tetragonal Mn2SmGe2 in I4/mmm / DFT-r2SCAN / intraband plasma frequency 1.68 eV / root-mean-square Fermi velocity 1.93 ×10⁵ m/s / ρ_0λ product 38.7 ×10⁻¹⁶ Ω m² / minimum plasma energy ħω_p 1.56 eV / max. plasma freq. 1.90 eV / product of resistivity and electron mean free path along the most favourable axis 36.5 ×10⁻¹⁶ Ω m²
trigonal InMn8V3 in P3m1 / DFT-r2SCAN / intraband plasma frequency 1.17 eV / root-mean-square Fermi velocity 0.99 ×10⁵ m/s / ρ_0λ product 38.4 ×10⁻¹⁶ Ω m² / minimum plasma energy ħω_p 1.11 eV / max. plasma freq. 1.30 eV / product of resistivity and electron mean free path along the most favourable axis 32.0 ×10⁻¹⁶ Ω m²
orthorhombic Sn3Ni2Y2 in Cmcm / DFT-r2SCAN / intraband plasma frequency 2.49 eV / root-mean-square Fermi velocity 3.17 ×10⁵ m/s / ρ_0λ product 27.7 ×10⁻¹⁶ Ω m² / minimum plasma energy ħω_p 2.32 eV / max. plasma freq. 2.80 eV / product of resistivity and electron mean free path along the most favourable axis 23.0 ×10⁻¹⁶ Ω m²
V2PtSi2 in P4/mbm / DFT-r2SCAN / intraband plasma frequency 0.55 eV / root-mean-square Fermi velocity 1.11 ×10⁵ m/s / ρ_0λ product 201 ×10⁻¹⁶ Ω m² / minimum plasma energy ħω_p 0.50 eV / max. plasma freq. 0.57 eV / product of resistivity and electron mean free path along the most favourable axis 197 ×10⁻¹⁶ Ω m²
orthorhombic CuZr3S in Cmcm / DFT-r2SCAN / intraband plasma frequency 2.70 eV / root-mean-square Fermi velocity 2.31 ×10⁵ m/s / ρ_0λ product 16.9 ×10⁻¹⁶ Ω m² / minimum plasma energy ħω_p 2.09 eV / max. plasma freq. 3.41 eV / product of resistivity and electron mean free path along the most favourable axis 11.5 ×10⁻¹⁶ Ω m²
monoclinic Au3Na2Si2 in C2/m / DFT-r2SCAN / intraband plasma frequency 4.29 eV / root-mean-square Fermi velocity 8.64 ×10⁵ m/s / ρ_0λ product 25.0 ×10⁻¹⁶ Ω m² / minimum plasma energy ħω_p 2.84 eV / max. plasma freq. 5.03 eV / product of resistivity and electron mean free path along the most favourable axis 18.6 ×10⁻¹⁶ Ω m²
rhombohedral Sn3InTl3S8 in R-3m / r²SCAN+rVV10 / intraband plasma frequency 2.70 eV / root-mean-square Fermi velocity 3.60 ×10⁵ m/s / ρ_0λ product 26.7 ×10⁻¹⁶ Ω m² / minimum plasma energy ħω_p 2.54 eV / max. plasma freq. 3.01 eV / product of resistivity and electron mean free path along the most favourable axis 21.9 ×10⁻¹⁶ Ω m²
tetragonal Al4Au2CaSi in P4/nmm / DFT-r2SCAN / intraband plasma frequency 4.56 eV / root-mean-square Fermi velocity 8.42 ×10⁵ m/s / ρ_0λ product 21.1 ×10⁻¹⁶ Ω m² / minimum plasma energy ħω_p 3.95 eV / max. plasma freq. 4.84 eV / product of resistivity and electron mean free path along the most favourable axis 19.3 ×10⁻¹⁶ Ω m²
tetragonal In2CuIr2FeTi2 in P-4m2 / DFT-r2SCAN / intraband plasma frequency 3.08 eV / root-mean-square Fermi velocity 3.21 ×10⁵ m/s / ρ_0λ product 18.1 ×10⁻¹⁶ Ω m² / minimum plasma energy ħω_p 3.01 eV / max. plasma freq. 3.12 eV / product of resistivity and electron mean free path along the most favourable axis 17.6 ×10⁻¹⁶ Ω m²
Ir2Pt in I4/mmm / DFT-r2SCAN / intraband plasma frequency 8.08 eV / root-mean-square Fermi velocity 5.62 ×10⁵ m/s / ρ_0λ product 4.50 ×10⁻¹⁶ Ω m² / minimum plasma energy ħω_p 7.43 eV / max. plasma freq. 8.39 eV / product of resistivity and electron mean free path along the most favourable axis 4.14 ×10⁻¹⁶ Ω m²
monoclinic Zn2PdY2 in C2/m / DFT-r2SCAN / intraband plasma frequency 3.20 eV / root-mean-square Fermi velocity 3.69 ×10⁵ m/s / ρ_0λ product 19.5 ×10⁻¹⁶ Ω m² / minimum plasma energy ħω_p 2.13 eV / max. plasma freq. 4.06 eV / product of resistivity and electron mean free path along the most favourable axis 12.7 ×10⁻¹⁶ Ω m²
Hf2AsS2 in R-3m / r²SCAN+rVV10 / intraband plasma frequency 3.51 eV / root-mean-square Fermi velocity 5.67 ×10⁵ m/s / ρ_0λ product 23.1 ×10⁻¹⁶ Ω m² / minimum plasma energy ħω_p 0.82 eV / max. plasma freq. 4.26 eV / product of resistivity and electron mean free path along the most favourable axis 15.7 ×10⁻¹⁶ Ω m²
orthorhombic dinickel germanide / DFT-r2SCAN / intraband plasma frequency 4.16 eV / root-mean-square Fermi velocity 3.78 ×10⁵ m/s / ρ_0λ product 12.2 ×10⁻¹⁶ Ω m² / minimum plasma energy ħω_p 3.96 eV / max. plasma freq. 4.28 eV / product of resistivity and electron mean free path along the most favourable axis 11.2 ×10⁻¹⁶ Ω m²
YPtGa3 in I4mm / DFT-r2SCAN / intraband plasma frequency 5.20 eV / root-mean-square Fermi velocity 7.22 ×10⁵ m/s / ρ_0λ product 13.5 ×10⁻¹⁶ Ω m² / minimum plasma energy ħω_p 5.00 eV / max. plasma freq. 5.30 eV / product of resistivity and electron mean free path along the most favourable axis 13.0 ×10⁻¹⁶ Ω m²
monoclinic InIr2Y2 in C2/c / DFT-r2SCAN / intraband plasma frequency 2.67 eV / root-mean-square Fermi velocity 2.82 ×10⁵ m/s / ρ_0λ product 21.3 ×10⁻¹⁶ Ω m² / minimum plasma energy ħω_p 2.22 eV / max. plasma freq. 3.15 eV / product of resistivity and electron mean free path along the most favourable axis 17.0 ×10⁻¹⁶ Ω m²
tetragonal AuPd5La8 in I-4 / DFT-r2SCAN / intraband plasma frequency 1.57 eV / root-mean-square Fermi velocity 1.61 ×10⁵ m/s / ρ_0λ product 36.2 ×10⁻¹⁶ Ω m² / minimum plasma energy ħω_p 1.56 eV / max. plasma freq. 1.57 eV / product of resistivity and electron mean free path along the most favourable axis 35.4 ×10⁻¹⁶ Ω m²
trigonal PtBaSbO6 in P312 / DFT-r2SCAN / intraband plasma frequency 0.31 eV / root-mean-square Fermi velocity 0.83 ×10⁵ m/s / ρ_0λ product 452 ×10⁻¹⁶ Ω m² / minimum plasma energy ħω_p 0.23 eV / max. plasma freq. 0.35 eV / product of resistivity and electron mean free path along the most favourable axis 381 ×10⁻¹⁶ Ω m²
cubic IrWVTi in F-43m / DFT-r2SCAN / intraband plasma frequency 2.82 eV / root-mean-square Fermi velocity 4.72 ×10⁵ m/s / ρ_0λ product 30.8 ×10⁻¹⁶ Ω m²
orthorhombic Ir6Ru5Cr in Cmmm / DFT-r2SCAN / intraband plasma frequency 4.69 eV / root-mean-square Fermi velocity 3.68 ×10⁵ m/s / ρ_0λ product 9.21 ×10⁻¹⁶ Ω m² / minimum plasma energy ħω_p 4.39 eV / max. plasma freq. 4.97 eV / product of resistivity and electron mean free path along the most favourable axis 8.52 ×10⁻¹⁶ Ω m²
trigonal Zn2LaBaSi2 in P-3m1 / DFT-r2SCAN / intraband plasma frequency 2.44 eV / root-mean-square Fermi velocity 3.06 ×10⁵ m/s / ρ_0λ product 27.6 ×10⁻¹⁶ Ω m² / minimum plasma energy ħω_p 1.14 eV / max. plasma freq. 2.88 eV / product of resistivity and electron mean free path along the most favourable axis 20.7 ×10⁻¹⁶ Ω m²
monoclinic Ag3SrSb2 in C2/m / r²SCAN+rVV10 / intraband plasma frequency 2.71 eV / root-mean-square Fermi velocity 5.20 ×10⁵ m/s / ρ_0λ product 39.6 ×10⁻¹⁶ Ω m² / minimum plasma energy ħω_p 1.50 eV / max. plasma freq. 3.24 eV / product of resistivity and electron mean free path along the most favourable axis 29.7 ×10⁻¹⁶ Ω m²
CaZn2 in P63/mmc / DFT-r2SCAN / intraband plasma frequency 4.69 eV / root-mean-square Fermi velocity 6.36 ×10⁵ m/s / ρ_0λ product 14.9 ×10⁻¹⁶ Ω m² / minimum plasma energy ħω_p 4.68 eV / max. plasma freq. 4.70 eV / product of resistivity and electron mean free path along the most favourable axis 14.1 ×10⁻¹⁶ Ω m²
Ba2Ga5Sn3 in P-4m2 / DFT-r2SCAN / intraband plasma frequency 4.74 eV / root-mean-square Fermi velocity 8.81 ×10⁵ m/s / ρ_0λ product 21.4 ×10⁻¹⁶ Ω m² / minimum plasma energy ħω_p 1.30 eV / max. plasma freq. 5.73 eV / product of resistivity and electron mean free path along the most favourable axis 14.9 ×10⁻¹⁶ Ω m²
orthorhombic AlRuLa in Pnma / DFT-r2SCAN / intraband plasma frequency 2.16 eV / root-mean-square Fermi velocity 2.42 ×10⁵ m/s / ρ_0λ product 28.6 ×10⁻¹⁶ Ω m² / minimum plasma energy ħω_p 1.85 eV / max. plasma freq. 2.64 eV / product of resistivity and electron mean free path along the most favourable axis 20.4 ×10⁻¹⁶ Ω m²